{"compound": "pyrochlore Y2Ge2O7", "space_group": "Fd-3m", "method": "a learned potential, harmonic, on a structure that the potential relaxed and DFT didn't", "frequency of the softest zone-centre optic mode with a machine-learning interatomic potential (negative when imaginary) [cm⁻¹]": 96, "maximum phonon frequency at Γ from a machine-learned interatomic potential (no NAC) [cm⁻¹]": 781, "lowest phonon frequency at cell-doubling wavevectors from a machine-learning potential (negative if imaginary) [cm⁻¹]": 98, "wavenumber of the largest imaginary mode from a machine-learned force field (written as negative, 0 if absent) [cm⁻¹]": 0, "upper limit of the phonon spectrum predicted by an ML potential [cm⁻¹]": 807, "⟨ω_ph⟩ (ML potential) [cm⁻¹]": 401}
{"compound": "tetragonal Cu₂ZnSnS₄", "space_group": "I4̄, no. 82", "method": "strained cells' levels (r2SCAN, without spin-orbit coupling)", "deformation potential E_def of the valence band [eV]": 2.0}
{"compound": "C49 TiGe₂", "system": "(111) surface plane", "method": "DFT-r2SCAN", "work function [eV]": 4.52}
{"compound": "tetragonal CuZn₂AlTe₄", "space_group": "I4̄2m, no. 121", "system": "temperature: 300, mass of: Al, mass: 67.2", "method": "Boltzmann equation in the hybrid HSE06, with Al's mass set to 67.2", "average κ_L at room temperature (HSE06 BTE, one element's mass modified) [W/(m K)]": 10.43, "lattice thermal conductivity along the most conductive direction at room temperature from the Boltzmann transport equation (HSE06, atomic mass of one element changed) [W/(m K)]": 10.70, "HSE06 Boltzmann-transport lattice thermal conductivity κ_l along the poorest-conducting direction at room temperature after mass substitution on one element [W/(m K)]": 10.30, "HSE06 BTE anisotropy factor of κ_lat (max/min over directions) at room temperature with the mass of one atomic species changed": 1.04, "mean lattice thermal conductivity κ_l at room temperature from HSE06 Boltzmann transport, with all elements monoisotopic and one assigned a different mass [W/(m K)]": 10.65, "mean frequency-normalised phonon broadening at room temperature from HSE06 Boltzmann transport with one element's atomic mass artificially changed [%]": 1.08}